Simulation summary

formula  space group  functional  volume [Å^3/atom]
RbIF₂  P6₃/mmc  DFT-PBEsol  28.6
SrAgIBr5  P1  SOGGA  35.8
V₂Nb₂CN₃  P4mm  DFT (r2SCAN)  9.9
InAl₃Ga₂N₆  Cm  DFT (r2SCAN)  11.5